With r2SCAN+rVV10, we obtain for a surface Ru atom (bonded to H and 9 Ru, and to C and Si of the adsorbate; 0.1 Å above the adsorbate-free surface's top heavy atom; one of 2 alike) beside the adsorbed product of the step SiMe3(NMe2) → SiMe3* + NMe2* on bare Ru(0001) slab (coverage 0.99 × 10¹⁴ cm⁻²) (remark: the product may have lower forms) a r(Ru-H) of 2.05 Å, a smallest bonded Ru–Ru distance of 2.63 Å, a maximum bond distance r_max(Ru–Ru) of 2.75 Å, a d(Ru–C_ads) of 2.51 Å and a d(Ru–Si_ads) of 2.66 Å.